Simulation summary

r2SCAN meta-GGA predicts that BaRhSi [P2_13, cubic] has an elastic shear modulus of 17 GPa and an elastic modulus (E) of 46 GPa. r2SCAN meta-GGA gives Ba3PtO4 [Cmm2, orthorhombic] an elastic shear modulus of 40 GPa and an elastic modulus (E) of 104 GPa. r2SCAN meta-GGA gives Pt3Ag [Cmmm, orthorhombic] an elastic shear modulus of 73 GPa and an elastic modulus (E) of 197 GPa. r2SCAN+rVV10 gives Zn2InNbN4 [Pm, monoclinic] an elastic shear modulus of 66 GPa and an elastic modulus (E) of 175 GPa. r2SCAN+rVV10 gives Rb12K12AgO6Cl11 [C2] an elastic shear modulus of 6 GPa and an elastic modulus (E) of 17 GPa. r2SCAN+rVV10 predicts that K2VSbSe2S3 [P2_1/m, monoclinic] has an elastic shear modulus of 7 GPa and an elastic modulus (E) of 19 GPa. r2SCAN+rVV10 gives KZnAs [P4/nmm, tetragonal] an elastic shear modulus of 20 GPa and an elastic modulus (E) of 51 GPa. DFT-LDA gives CuAuAl [I4mm, tetragonal] an elastic shear modulus of 42 GPa and an elastic modulus (E) of 115 GPa.